Simulation summary

With hybrid DFT (HSE06), we obtain for H in an interstitial position ($\mathrm{H_{i}}$) in 2H-WSe$_2$ (No. 194) a minimum H–W interatomic distance in charge state 0 of 1.83 Å.